Simulation summary

Rb5NaC2O6F2 (#6) by SevenNet-l3i5 (machine-learned potential) (remark: without LO-TO splitting) -> highest-frequency Γ mode without LO–TO splitting 1377 cm-1
MgCd4O5 (#82) by DFT (r2SCAN) (remark: without LO-TO splitting) -> highest-frequency Γ mode without LO–TO splitting 518 cm-1
ZrPt5Sb (P4/mmm) by PET-MAD-S 1.6 (machine-learned potential) (remark: without LO-TO splitting) -> highest-frequency Γ mode without LO–TO splitting 202 cm-1
Sr2Ca2Sb2S (I4/mmm) by rev-vdW-DF2 (remark: without LO-TO splitting) -> highest-frequency Γ mode without LO–TO splitting 414 cm-1
Sc2Se (I4/mmm), on the lattice of Sc2Te by DFT (PBEsol) (remark: without LO-TO splitting) -> highest-frequency Γ mode without LO–TO splitting 278 cm-1
Ca2SnTe3 (Immm) by DFT-LDA (remark: without LO-TO splitting) -> highest-frequency Γ mode without LO–TO splitting 187 cm-1
NaCeS2 (R-3m) by MACE-MPA-0 (machine-learned potential) (remark: without LO-TO splitting) -> highest-frequency Γ mode without LO–TO splitting 233 cm-1
Au4Ag2ZnCd (#139), ε = +3% along [110], all other strain components zero by DFT (r2SCAN) (remark: without LO-TO splitting) -> highest-frequency Γ mode without LO–TO splitting 146 cm-1
Hf3S2Se3Te (#156), -1.6% (0001) biaxial strain by rVV10 (remark: without LO-TO splitting) -> highest-frequency Γ mode without LO–TO splitting 297 cm-1
CsZn4P2As (#123) by DFT (r2SCAN) (remark: without LO-TO splitting) -> highest-frequency Γ mode without LO–TO splitting 312 cm-1
A15 V3Sn (#223), ε = -1.5% along [110], all other strain components zero by DFT (PBEsol) (remark: without LO-TO splitting) -> highest-frequency Γ mode without LO–TO splitting 276 cm-1
CoPS (Pmn21), +2% uniaxial strain along [100], other dimensions held by hybrid DFT (HSE06) (remark: without LO-TO splitting) -> highest-frequency Γ mode without LO–TO splitting 497 cm-1